Computed values

BEEF-vdW predicts that a (11-20)-oriented surface of Nb4AuAlC2 in #187 (film 7.8 angstroms in thickness) has a work function of 4.0 eV.
DFT-PBEsol gives a (001)-oriented surface of ScPdGa in #62 (film 11.2 angstroms in thickness) a work function of 4.5 eV.
DFT-r2SCAN gives a (100)-oriented surface of Mg8Bi in #139 (film 4.9 angstroms in thickness) a work function of 3.5 eV.
HSEsol predicts that a (100)-oriented surface of Au3Sn4 in #12 (film 7.5 angstroms in thickness) has a work function of 4.4 eV.
DFT-r2SCAN predicts that a (001)-oriented surface of Ti8In in #139 (film 3.9 angstroms in thickness) has a work function of 3.7 eV.
DFT-PBEsol gives a (100)-oriented surface of Cu3Al5 in #12 (film 4.6 angstroms in thickness) a work function of 4.3 eV.
DFT (LDA) predicts that the (110) surface of Sc2IrCo in Fm-3m (11.1 Å film) has a work function of 4.3 eV.
DFT-HSE06 predicts that the (10-10) surface of CoPdSb2 in P-3m1 (17.1 Å film) has a work function of 4.7 eV.
DFT-r2SCAN predicts that the (100) surface of Sc2Ni2In in P4/mbm (7.1 Å film) has a work function of 3.4 eV.
DFT (LDA) gives the (11-20) surface of Sc2SbTe in R-3m (8.2 Å film) a work function of 4.0 eV.
DFT-HSE06 gives a (11-20)-oriented surface of SrLaCu2Sb2 in #164 (film 6.6 angstroms in thickness) a work function of 3.2 eV.
DFT-PBEsol predicts that the (100) surface of Ni3Sn2Sb in Cmcm (11.8 Å film) has a work function of 4.6 eV.
DFT-HSE06 predicts that a (110) slab of Pd8ZnIn2 (around 12 Å in thickness, indices relative to the ordered structure's axes, outermost In exchanged for Hg) has a work function of 4.6 eV.
DFT-HSE06 predicts that a (001)-oriented surface of Ni6AuZn5 in #10 (film 6.2 angstroms in thickness) (remark: doubtful: the cell's symmetry or starting geometry may have kept it from a lower structure) has a work function of 4.7 eV.
HSE12 predicts that the (110) surface of Mg4NbRh5 in P4/mmm (8.8 Å film) has a work function of 4.4 eV.
HISS gives a (010)-oriented surface of Sc3RhCo2Ge3 in #38 (film 11.0 angstroms in thickness) a work function of 3.5 eV.
DFT-PBEsol gives a (11-20)-oriented surface of Fe3Co2Ni in #156 (film 6.1 angstroms in thickness) (remark: not the ground state) a work function of 4.3 eV.
HISS predicts that a (010)-oriented surface of MnFeB2 in #38 (film 7.2 angstroms in thickness) has a work function of 4.0 eV.
DFT-PBEsol gives a (100)-oriented surface of Au2Cu13 in #2 (film 10.7 angstroms in thickness) a work function of 4.6 eV.
DFT-PBEsol predicts that a (100) film of TiSiSb (about 9 Å thick (on the ordered crystal's own axes), with Zr for the outermost Ti) has a work function of 4.0 eV.
DFT-HSE06 gives a (110) slab of Hf2RhZn (film thickness ~9 Å) a work function of 4.2 eV.
SCAN+rVV10 predicts that a (100)-oriented surface of Ta4Cr in #87 (film 3.6 angstroms in thickness) has a work function of 4.0 eV.
DFT-PBEsol predicts that a (110)-oriented surface of PdAl2 in #225 (film 10.4 angstroms in thickness) has a work function of 4.5 eV.
optPBE-vdW predicts that the (11-20) surface of Hf2ZrTiN4 in R-3m (4.7 Å film) has a work function of 3.7 eV.
DFT-HSE06 gives a (100)-oriented surface of Ag8Sn3 in #12 (film 13.6 angstroms in thickness) a work function of 4.2 eV.
DFT-HSE06 predicts that a (11-20)-oriented surface of Cr4AlGeC2 in #187 (film 4.3 angstroms in thickness) has a work function of 4.0 eV.
DFT-PBEsol gives a (110)-oriented surface of TaFe in #221 (film 8.6 angstroms in thickness) a work function of 4.5 eV.
DFT-r2SCAN predicts that a (110)-oriented surface of Zr2Al3 in #83 (film 9.4 angstroms in thickness) has a work function of 3.6 eV.
DFT-r2SCAN gives a (100)-oriented surface of ordered Ta0.5Nb2.5W in #139 (film 4.6 angstroms in thickness) a work function of 4.5 eV.
DFT-r2SCAN gives the (110) surface of Hf5Zn3 in P4/mmm (9.0 Å film) a work function of 4.3 eV.
HSEsol gives the (010) surface of Sc3Hf2ZrN6 in C2/m (14.3 Å film) a work function of 2.4 eV.
optB88-vdW gives a (110)-oriented surface of NbW4 in #12 (film 8.5 angstroms in thickness) a work function of 4.6 eV.